Simulation summary

According to r²SCAN+rVV10, Ir_5 cluster on the clean α-MoO3(010) surface (most stable cluster geometry obtained, surface reaction not included) (remark: this method missed its lab check; an atom lies within the surface; rests on an intact structure that is metastable against reacting with the surface) has a ΔE for detaching one adatom to infinite separation on the surface of 1.74 eV.
At the HSE06 ΔSCF on r²SCAN+rVV10 geometries level, an O atom (in a molecule with no bond to the surface; bonded to H and S; donating an H bond to O) of intact adsorbed MeSO3H on (101)-oriented α-cristobalite SiO2 with a single-silanol surface concentration of 4.9 × 10¹⁴ cm⁻² (adsorbed at a surface density of 0.61 × 10¹⁴ per cm²) (remark: not checked against measurements) shows a core-level O 1s binding-energy shift (relative to O bonded to H and S in gaseous MeSO3H) of -1.11 eV.
According to DFT-r2SCAN, La-doped m-ZrO2 (P21/c), 6.25 cat% La, with 1.56% compensating O vacancies (+3% biaxial strain relative to the polar phase's (111) plane, lowest-energy orientation for this phase, one Zr30La2O63 SQS cell) (remark: not checked against measurements) has an orientationally averaged static dielectric constant, clamped cell of 22.8, a static permittivity normal to the film at fixed strain, with its long axis at about 55° to the film's normal, its twofold axis at about 55° to the film's normal and the normal within its obtuse angle of 22.6, an average ion-clamped dielectric constant ε∞ of 4.93, a smallest principal component of the clamped static dielectric tensor of 19.0, an intermediate principal low-frequency dielectric constant at constant strain, ionic plus electronic of 23.4 and a maximum principal value of the clamped static dielectric tensor (constant strain) of 26.1.
At the rev-vdW-DF2 level, AlH2 adsorbed on the Cu(111) surface (remark: some starts fell apart, so it may be short-lived) shows a Bader charge on the adsorbate (net) of 0.63 e, a work function change upon adsorption at one adsorbate per 0.9 nm² of -0.03 eV and a largest harmonic frequency of the adsorbed species of 1885 cm-1.
According to DFT (LDA), polar o-ZrO2 with 6.25% of the cations replaced by Dy and 1.56% of the O sites left vacant as compensation (σ = 0, single SQS configuration, Zr30Dy2O63) has an orientationally averaged static dielectric constant, clamped cell of 25.1, a static k value along the long a-axis at fixed strain of 21.1, an ε22^S (static) of 26.4 and a static dielectric constant parallel to the polarization axis c at constant strain of 27.7.
At the transition-state theory on ωB97M-V//r²SCAN+rVV10 level, the reaction Ru(chd)(CO)3 → Ru(chd)(CO)2* + CO (Ru(chd)(CO)3 = tricarbonyl(1,3-cyclohexadiene)ruthenium) at a full inhibitor layer of acetic acid (bound by AcOH + NH2* → C2H3O2* + NH3; 4.3 per nm²), less one molecule per cell, on amorphous Si3N4 surface with 4.3 NH2 nm⁻² and 4.3 NH nm⁻² (1.16 nm² surface unit cell, gas-phase pressure of 10 Pa) (remark: not checked against measurements; an unconfirmed saddle; its edge-sharing tetrahedra may be unusually reactive; one patch of a glass that a learned potential made; the slab has a lower form; with estimated vibrations) shows an Arrhenius activation energy at 250 °C, relative to the adsorbed state of 1.50 eV, a log10 of the first-order rate constant for reaction of the adsorbed species, in s⁻¹, at 250 °C of -0.6, a base-10 logarithm of the reverse rate coefficient in s⁻¹ at 250 °C of 6.5 and a base-10 logarithm of the reactive sticking coefficient, 250 °C of -11.2.
According to DFT-HSE06, a substitutional Hf impurity at the Al site in normal spinel magnesium aluminate (remark: a lower state may be missing; a further charge may be stable; this method missed its lab check) has a max. stable charge state q of 1 e and a lower end of the stable charge-state range of -1 e.
According to DFT-PBEsol, strontium- and hafnium-codoped wurtzite AlN, with 8.33% and 8.33% of cation sites occupied, respectively (σ = 0, single SQS configuration, Al40Sr4Hf4N48) (remark: not checked against measurements) has a unit-cell parameter a of 3.222 Å and a unit-cell parameter c of 5.089 Å.
According to ωB97M-V//r²SCAN+rVV10, O2 on the clean bixbyite In2O3(111) surface (intact molecule, surface coverage 0.56 nm^-2) (remark: not checked against measurements) has an electronic adsorption energy ΔE_ads, exothermic negative of -0.22 eV.
According to HSE06 (relaxed in HSE06), N on O's site in amorphous In-Ga oxide (In:Ga = 2:1) (at an O site originally bonded to In at 2.12 Å, In at 2.15 Å, In at 2.24 Å, In at 2.26 Å, Fermi level at the conduction band minimum, against ½N2 and ½O2) (remark: a learned potential made the glass; not checked against measurements, and a related check on crystals missed; one site in one model) has a formation energy in charge state +1 of 4.56 eV, a formation energy in charge state 0 of 4.42 eV and a formation energy in charge state -1 of 3.79 eV.
At the DFT-r2SCAN level, Ge on Ga's site next to interstitial F in wurtzite GaN (space group P63mc) (in its lowest form at each charge) (remark: the pair may not be bound; not checked against measurements) shows an algebraically smallest eigenvalue of Pij, the elastic dipole tensor, in the +2 charge state with EF at the valence-band edge (positive if the crystal expands) of 11.3 eV, an intermediate principal double-force moment of the defect (elastic dipole, positive = expansive), charge +2, Fermi level at the top of the valence band of 13.9 eV and a P_max(q = +2, EF = E_VBM), largest eigenvalue of the elastic dipole tensor (positive = expansion) of 19.9 eV.
At the rev-vdW-DF2 level, the reaction RuCp2* → Ru(Cp)* + (Cp)* on Ru(10-11) (remark: this method puts whole depositions too far uphill) shows a reaction energy with each species adsorbed separately of -3.06 eV.
At the HSE06+D3(BJ)//r²SCAN+rVV10 level, a single Pd atom adsorbed on clean AlN(10-10) (before reaction with the surface) (remark: the same calculation in r2SCAN+rVV10 missed its lab check) shows an energy released on adsorbing a free atom from vacuum (positive if exothermic) of 2.73 eV.
According to PBEsol + transition-state theory with r²SCAN vibrations, the Pd vacancy on Pd/Si-terminated Fe2P-type Pd2Si(10-10) (ideal cut, lowest-energy termination) (remark: the same calculation in r2SCAN missed its lab check on pure metals' adatoms; the vibrations may not be converged with the k-points; the crystal distorts easily, so it may depend on the cell; may be far off, as the crystal is nearly unstable) has a log10 of the single-defect diffusivity in the [001] direction in cm² s⁻¹ at 300 °C of -7.9, a log10(δD_s / cm³ s⁻¹) at 100 °C along [001], stoichiometric crystal of -25.8, a log10(δD_s / cm³ s⁻¹) at 300 °C along [001], stoichiometric crystal of -20.8 and a log10(δD_s / cm³ s⁻¹) at 400 °C along [001], stoichiometric crystal of -19.4.
According to DFT-r2SCAN, an O atom (bonded to 4 Zn; 3.86 Å from the defect) at interstitial H (charge -1; as a hydroxyl; nearest metals Zn at 2.4 Å, Ga at 2.5 Å, Zn at 2.5 Å, Zn at 2.5 Å and Ga at 3.0 Å) in a-Ga-Zn-O (cation ratio Ga:Zn = 1:2) (remark: not checked against measurements; a learned potential made the glass; metals trap two of the electrons, and in HSE06 such forms are almost never as stable as charge +1; without the cell's charged background, about 0.2 eV higher per unit of positive charge; with the core hole its sign may differ) has an initial-state contribution to the O 1s binding energy shift from the average over O atoms in the defect-free film of 0.10 eV and an initial-state ΔBE(O 1s) vs. the same atom without the defect of -0.01 eV.
At the DFT-HSE06 level, the complex formed by a substitutional Pt impurity and C in an interstitial position in c-silicon (charge +1, spin 1/2, about Cs symmetry, nucleus: Si with 4 Si at 2.32 to 2.36 Å, 3.29 Å from the atom with the most spin, mean of 2 alike) (remark: the isotropic part lacks core polarization) shows an A_iso(²⁹Si) of -44.2 MHz and an axial spin-dipolar term b of the ²⁹Si A-tensor (A∥ = a_iso + 2b) of -5.97 MHz.
According to transition-state theory on rev-vdW-DF2//r²SCAN+rVV10, the reaction Ge-H* + AlMe2(OiPr) → Ge-AlMe(OiPr)* + CH4 (ligand exchange on a hydrogen-ended surface) on Ge(100)-(2×1), with one H on each dimer atom (1.28 nm² cell) (remark: not checked against measurements) has a log10 of the rate constant in s⁻¹ from the adsorbed state at 100 °C of 1.0, a log10 of the rate constant in s⁻¹ from the adsorbed state at 200 °C of 3.5, a log10 of the rate constant in s⁻¹ from the adsorbed state at 300 °C of 5.2 and a log10 of the rate constant in s⁻¹ from the adsorbed state at 400 °C of 6.3.
According to PBE0-D3(BJ)//ωB97X-D3(BJ), the gas-phase dissociative electron attachment e⁻ + CO → C⁻ + O (remark: not checked against measurements) has a thermochemical threshold at 0 K of 9.51 eV.
At the ωB97M-V//ωB97X-D3(BJ) level, the gas-phase reaction PbOF2⁻ → PbOF + F⁻ (remark: not checked against measurements) shows a reaction energy for dissociation at 0 K of 2.99 eV.
At the PBE0-D3(BJ)//ωB97X-D3(BJ) (ωB97X-V for some structures) level, the product complex (PC) for the ligand exchange Co(CH2CHCH2)(CO)3(g) + Zn(C2H5)2(g) → Co(C2H5)(CO)3(g) + Zn(CH2CHCH2)(C2H5)(g) (singlet spin state) (remark: not checked against measurements) shows an enthalpy at 298 K with respect to the infinitely separated reactants of 24.4 kJ/mol.
According to scalar-relativistic LDA, an isolated pair of neutral Cd and Bi atoms (lowest electronic state found, relative to the separate atoms) (remark: not checked against measurements) has an interaction energy at a separation of 0.4 Å of 8695.5 eV, an interaction energy at a separation of 0.45 Å of 6094.2 eV, an interaction energy at a separation of 0.5 Å of 4422.0 eV, an interaction energy at a separation of 0.6 Å of 2494.3 eV, an interaction energy at a separation of 0.7 Å of 1447.8 eV and an interaction energy at a separation of 0.8 Å of 865.9 eV.
At the rev-vdW-DF2 level, the reaction MoO2Br2* → MoO2Br* + Br* on Mo(110) precovered with 10.7 O per nm² (1.12 nm² cell) (remark: the layer has a lower arrangement that the search missed; the barrier may be too high, as the path starts above the reactants' lowest state; the layer rearranges into a higher form than its reference, and a lower one may exist) shows a Mo-Br bond length in the transition state (breaking bond) of 3.23 Å, a TS imaginary mode frequency with a frozen slab (absolute value) of 64 cm-1, a net atomic Bader charges summed over the adsorbate in the transition state of -1.25 e and a ΔZPE‡ (forward) of -0.03 eV.
At the r²SCAN + T-matrix and Boltzmann transport level, Ag on Ga's site in zinc-blende GaAs (space group F-43m) (charge -2, no free-carrier scattering, 1e20 defects/cm³) (remark: this method missed its lab check on dopants that give free carriers; the defect's scattering is probably a little low) shows a mean phonon-defect scattering rate at 0.5 THz (force-constant perturbation only) of 0.029 ns⁻¹, a mean phonon-defect scattering rate at 1 THz (force-constant perturbation only) of 0.68 ns⁻¹, a mean phonon-defect scattering rate at 1.5 THz (force-constant perturbation only) of 17 ns⁻¹, a mean phonon-defect scattering rate at 2 THz (force-constant perturbation only) of 81 ns⁻¹, a mean phonon-defect scattering rate at 3 THz (force-constant perturbation only) of 56 ns⁻¹ and a mean phonon-defect scattering rate at 4 THz (force-constant perturbation only) of 2.2 ns⁻¹.
According to DFT-r2SCAN, a Zn atom (neighbours O at 2.00, 2.02, 2.03 and 2.44 Å; H at 1.59 Å; nearest metal Zn at 2.85 Å; 1.59 Å from the defect) at interstitial H (charge -1; as H on metal; nearest metals Zn at 1.6 Å, In at 2.1 Å, Zn at 2.8 Å, In at 3.0 Å and Ga at 3.3 Å) in amorphous InGaZnO4 (remark: such values missed their lab check; a learned potential made the glass; usually not the lowest form at this charge) has a ⁶⁷Zn quadrupole coupling C_Q (eQV_zz/h) of -22.0 MHz and a ηQ of 0.53.